Simulation summary

Task: estimate the r2SCAN+rVV10 result for tetragonal Na$_4$Se$_4$Si (P$\bar{4}$2$_1$c) (metal: Na).
Answer: lower limit of the electrochemical stability window vs. Na 1.27 V, theoretical Na capacity of the first reduction plateau 61 mAh/g, V$_{ox}$ vs. Na 2.09 V and specific capacity for sodium removal in the first oxidation step 123 mAh/g